{"compound": "KMn2FeO6", "space_group": "C2/m", "system": "temperature: 300", "method": "Boltzmann equation in the hybrid HSE06", "HSE06 mean relative line width of the phonon modes at 300 K from the Peierls-Boltzmann equation [%]": 1.42, "relative coherence contribution to the lattice thermal conductivity at 300 K (BTE, HSE06) [%]": 2.51}